Formula  Case  Functional  Remark  Segregation energy from an interstitial site in bulk Mo (negative if bound) [eV]
carbon at the Σ19 (116)[1-10] symmetric tilt boundary of body-centered cubic Mo  minimum-energy interstitial configuration, one solute per 0.61 nm²  DFT-r2SCAN  this method missed its lab check  -2.50